{"formula": "(10-10)-oriented Pt2In3 surface", "sg": "P-3m1", "case": "film thickness 3.9 Å", "xc": "DFT (PBEsol)", "DOS within ~0.2 eV of EF [states/eV per atom]": 0.696}
{"formula": "Pd8Sn", "sg": "I4/mmm", "xc": "DFT-LDA", "DOS within ~0.2 eV of EF [states/eV per atom]": 1.094}
{"formula": "(100)-oriented TaPt5 surface", "sg": "Cmmm", "case": "film thickness 9.8 Å", "xc": "HSE06 hybrid DFT", "DOS within ~0.2 eV of EF [states/eV per atom]": 0.560}
{"formula": "(010)-oriented Ca2In surface", "sg": "Pnma", "case": "film thickness 5.3 Å", "xc": "rev-vdW-DF2", "DOS within ~0.2 eV of EF [states/eV per atom]": 0.777}
{"formula": "ZrTi2Nb6", "sg": "C2/m", "xc": "HSE12s", "DOS within ~0.2 eV of EF [states/eV per atom]": 1.244}
{"formula": "ScPtPdIn", "sg": "F-43m", "xc": "TM", "DOS within ~0.2 eV of EF [states/eV per atom]": 0.473, "mean magnitude of the group velocity on the Fermi surface [10⁵ m/s]": 6.656}
{"formula": "Mg2Ti4CN", "sg": "P-3m1", "xc": "SOGGA", "DOS within ~0.2 eV of EF [states/eV per atom]": 0.720}
{"formula": "(010)-oriented Co5Pt6Cu surface", "sg": "Cmmm", "case": "film thickness 17.1 Å", "xc": "DFT (PBEsol)", "DOS within ~0.2 eV of EF [states/eV per atom]": 1.146, "spin polarisation of the electronic states near the Fermi level [%]": -60.19, "maximum spin magnetic moment on a single atom [Bohr magnetons]": 2.072}
{"formula": "Y3NiIn5", "case": "(10-10) film, about 13 Å thick (on the ordered crystal's own axes), with Ga for the outermost In", "xc": "HISS", "DOS within ~0.2 eV of EF [states/eV per atom]": 0.364}
{"formula": "(10-10)-oriented Zr3RhGa5 surface", "sg": "P-62m", "case": "film thickness 22.9 Å", "xc": "HSE06 hybrid DFT", "DOS within ~0.2 eV of EF [states/eV per atom]": 0.270}
{"formula": "(100)-oriented layered perovskite Sr2RuO4 surface", "sg": "I4/mmm", "case": "film thickness 3.8 Å", "xc": "HSE06 hybrid DFT", "DOS within ~0.2 eV of EF [states/eV per atom]": 0.217}
{"formula": "(10-11)-oriented Co2AgSn4 surface", "sg": "R-3m", "case": "film thickness 7.1 Å", "xc": "HSE06 hybrid DFT", "DOS within ~0.2 eV of EF [states/eV per atom]": 0.458}
{"formula": "YbPb3", "sg": "Pm-3m", "case": "(111) surface, 8.3 Å film", "xc": "TM", "remark": "doubtful", "DOS within ~0.2 eV of EF [states/eV per atom]": 0.668}
{"formula": "HoCd2", "sg": "P6/mmm", "case": "(11-20) surface, 9.8 Å film", "xc": "DFT (PBEsol)", "remark": "doubtful: the run may have ended in a false, metastable or unconverged electronic or spin state", "DOS within ~0.2 eV of EF [states/eV per atom]": 2.222, "spin polarisation of the electronic states near the Fermi level [%]": -63.56, "maximum spin magnetic moment on a single atom [Bohr magnetons]": 3.528}
{"formula": "(11-20)-oriented BaRh2In surface", "sg": "R-3m", "case": "film thickness 4.6 Å", "xc": "vdW-DF-C09", "DOS within ~0.2 eV of EF [states/eV per atom]": 1.078}
{"formula": "Ba2Ag", "sg": "I4/mmm", "xc": "N12", "DOS within ~0.2 eV of EF [states/eV per atom]": 1.118, "mean magnitude of the group velocity on the Fermi surface [10⁵ m/s]": 3.516}
{"formula": "(10-10)-oriented AuAg surface", "sg": "P-3m1", "case": "film thickness 9.9 Å", "xc": "r2SCAN meta-GGA", "DOS within ~0.2 eV of EF [states/eV per atom]": 0.270}
{"formula": "(110)-oriented Fe2CoPt2Ni surface", "sg": "P4mm", "case": "film thickness 7.5 Å", "xc": "HSE06 hybrid DFT", "DOS within ~0.2 eV of EF [states/eV per atom]": 0.287, "maximum spin magnetic moment on a single atom [Bohr magnetons]": 3.572}
{"formula": "Mg2PdAu6", "sg": "C2/m", "xc": "DFT-LDA", "DOS within ~0.2 eV of EF [states/eV per atom]": 0.286}
{"formula": "coldwellite (Pd3Ag2S)", "case": "(001) facet, film thickness 7.2 Å", "xc": "TASK", "DOS within ~0.2 eV of EF [states/eV per atom]": 0.466}
{"formula": "(100)-oriented SrPd2P4 surface", "sg": "I4/mmm", "case": "film thickness 3.4 Å", "xc": "r2SCAN meta-GGA", "DOS within ~0.2 eV of EF [states/eV per atom]": 0.338}
{"formula": "Ti2FeIn", "sg": "P4/mmm", "xc": "DFT (PBEsol)", "DOS within ~0.2 eV of EF [states/eV per atom]": 1.034, "mean magnitude of the group velocity on the Fermi surface [10⁵ m/s]": 1.886}
{"formula": "TiMoAl2", "sg": "Imm2", "xc": "optB88-vdW", "remark": "doubtful: the average over energy may be far from the value at the Fermi level itself, and can even change the other way", "DOS within ~0.2 eV of EF [states/eV per atom]": 0.730}
{"formula": "tetragonal U3Si", "xc": "PBEsol+SOC", "DOS within ~0.2 eV of EF [states/eV per atom]": 2.276}